Q: What does LDA give for RhPt3 (Pm-3m)?
A: The electronic density of states near the Fermi level (within about 0.4 eV) is 1.539 states/eV per atom.

Q: What does PET-OMat-S+D3(BJ) (machine-learned potential) give for a neutral Bi-on-Sc antisite in ScBiO3 (R-3) (30-atom cell, from the pure elements)?
A: The formation enthalpy is 6.24 eV.

Q: What does r²SCAN give for orthorhombic Ag$_{2}$TlAsS$_{4}$ (I222, no. 23)?
A: The enthalpy of formation is -0.25 eV per atom.

Q: What does HSE06 give for the (110) facet of tetragonal VRu$_{3}$Si$_{2}$ (P4/mmm, no. 123) (8.2 Å thick film)?
A: The electronic density of states near the Fermi level (within about 0.2 eV) is 0.179 states/eV per atom and the spin polarization near E$_{F}$ is -12.54 %.

Task: estimate the r²SCAN result for monoclinic Sr$_{2}$Mg$_{3}$Ag$_{2}$ (C2/m, no. 12).
Answer: length of lattice vector a 11.48 Å, lattice parameter b 4.601 Å and c-axis length 8.098 Å

Q: What does MVS give for a (100) film of La3B2N4 (about 7 Å thick)?
A: The electronic density of states near the Fermi level (within about 0.2 eV) is 0.303 states/eV per atom.

Task: estimate the PET-MAD-S 1.6 (machine-learned potential) result for tetragonal PdAuAgCu (P4mm, no. 99).
Answer: K$_{0}$ 123 GPa

Q: What does PBEsol give for tetragonal Nb$_{2}$VPt (P4$_{2}$/mmc, no. 131)?
A: The length of lattice vector a is 5.042 Å and the c-axis length is 4.992 Å.

Q: What does r²SCAN give for a (001) film of Nb2Ru (about 10 Å thick, with Al for the outermost Nb)?
A: The electronic density of states near the Fermi level (within about 0.2 eV) is 0.464 states/eV per atom.

Q: What does HSE06 give for the (100) facet of tetragonal CaB$_{2}$C$_{2}$ (I4/mcm, no. 140) (10.7 Å thick film)?
A: The surface energy γ is 2.43 J/m^2.

Task: estimate the PBEsol result for a neutral Y vacancy (next to 12 Si) in Y2NiSi3 (P6/mmm) (24-atom cell).
Answer: electronic density of states near the Fermi level (within about 0.4 eV) 0.411 states/eV per atom

Task: estimate the PBEsol result for tetragonal WIrRh$_{3}$Ni$_{3}$ (P$\bar{4}$m2, no. 115).
Answer: volume 12.7 Å3/atom

Task: estimate the HSE06 result for orthorhombic BaLa$_{2}$Te$_{4}$ (Cmcm, no. 63).
Answer: length of lattice vector a 4.649 Å, lattice parameter b 15.21 Å and c-axis length 15.74 Å

Task: estimate the r2SCAN+SOC result for Cu at the Pd position in tetragonal CaPdAl$_{6}$ (P4/mmm, no. 123) (substitution level 1/4) (remark: doubtful: it includes the strain energy of another functional's geometry).
Answer: substitution energy 1.52 eV

Task: estimate the rev-vdW-DF2 result for a sheet of SrThBr6 (Pmma) (2 layers).
Answer: E$_{vac}$ − E$_{CBM}$ 4.35 eV

Q: What does PBEsol give for the (010) facet of monoclinic CoAl$_{2}$Si$_{2}$ (C2/m, no. 12) (3.7 Å thick film)?
A: The electron work function is 4.61 eV.